First-principles data

monoclinic ZrO2 (P21/c), F on O's site next to Si on Zr's site, charge 0, spin 1/2, on the O site with 4 Zr at a mean 2.21 Å, about C1 symmetry, nucleus: Zr with 7 O at 2.05 to 2.28 Å, 3.43 Å from the atom with the most spin
functional: PBEsol on HSE06 geometries
remark: this charge is never the stable one; the isotropic part lacks core polarization
⁹¹Zr dipolar hyperfine term T (A∥ = a_iso + 2T): -1.27 MHz

HZO (Pc), Ag substitutional on Hf (Ag_Hf), polar orthorhombic phase, Hf and Zr in alternate (001) planes, charge 0, spin 1/2, about C1 symmetry, nucleus: Zr with 7 O at 2.02 to 2.27 Å, 2.1 Å from the atom with the most spin
functional: DD-PBE0 on HSE06 geometries
remark: hardly checked against measurements for such a metal; the isotropic part lacks core polarization
⁹¹Zr dipolar hyperfine term T (A∥ = a_iso + 2T): -0.33 MHz